Formula & Symmetry & Functional & Result \\
\hline
BiV5O10 & P1 & r2SCAN+U shifted to the HSE06 gap & refractive index n (λ → ∞) 3.23; high-frequency relative permittivity 10.4; RI at 589 nm 2.69; long-wavelength birefringence 0.255; birefringence value (Δn) at λ = 589 nm 0.790; energy at which direct absorption first reaches 1 per micrometre 0.95 eV \\
ZnIn$_{2}$Te$_{4}$ & P-42m, #111 & r2SCAN shifted to the HSE06 gap + SOC & refractive index n (λ → ∞) 2.95; high-frequency relative permittivity 8.72; RI at 589 nm 3.44; long-wavelength birefringence 0.061; birefringence value (Δn) at λ = 589 nm 0.172; energy at which direct absorption first reaches 1 per micrometre 1.41 eV \\
GaBF4 & I-42m & r2SCAN shifted to the HSE06 gap & refractive index n (λ → ∞) 1.52; high-frequency relative permittivity 2.31; RI at 589 nm 1.54; long-wavelength birefringence 0.009; birefringence value (Δn) at λ = 589 nm 0.009; Abbe's number 34 \\
Ba$_{2}$VH$_{6}$ & Fm-3m, #225 & r2SCAN shifted to the HSE06 gap & refractive index n (λ → ∞) 1.99; high-frequency relative permittivity 3.96; RI at 589 nm 2.06; Abbe's number 16; energy at which direct absorption first reaches 1 per micrometre 3.24 eV; calculated offset of the absorption onset above the band gap 0.31 eV \\